At the r2SCAN level, a neutral Sn interstitial in Sn3Mg4 in Immm (35-atom cell, Mg-rich growth conditions) shows an E_form of 1.7 eV.

At the PBEsol level, a neutral interstitial H atom in AgWSr2O6 in C2/m (30 atoms/cell) shows an average DOS within approximately ±0.4 eV of the Fermi level of 0.205 states/eV per atom.

At the HSE06 level, H substituting for O in CdIn2O4 in I41/amd (1 in 16) shows a computed largest energy gap near the Fermi level of 2.758 eV and a computed highest occupied to lowest unoccupied eigenvalue gap of 0.000 eV.

At the r2SCAN level, substitutional Te on the B site in AlB2-type NbB2 (1/16 substitution) shows a cell length a of 3.184 Å, a lattice constant c of 3.511 Å, a mean dopant–neighbour distance over the 3 closest atoms of 2.180 Å and a relative variation of the volume per atom of 11.38 %.

At the r2SCAN+SOC level, substitutional Nb on the Ti site in Ti2Hf3C5 in C2/m (1/6 substitution) (remark: doubtful: it includes the strain energy of another functional's geometry) shows an energy of substitution of 0.2 eV.

According to LDA, a neutral Ga vacancy (site 3 of 3) in Ga4Ni3IrY2 in P-4m2 (relative to the pure elements, supercell of 30 atoms) (remark: doubtful: it includes the strain energy of another functional's geometry) has an E_form of 2.3 eV.

At the vdW-DF3-opt1 level, substitutional Ag on the Zn site in Al3Ga4ZnCa2 in P-4m2 (1/4 substitution) shows an average DOS within approximately ±0.4 eV of the Fermi level of 0.234 states/eV per atom.

At the HSE06 level, substitutional F on the O site (site 4 of 8) in Ta2AlLaO8 in Cm (6.25% F doping) shows a computed largest energy gap near the Fermi level of 4.649 eV and a computed highest occupied to lowest unoccupied eigenvalue gap of 0.000 eV.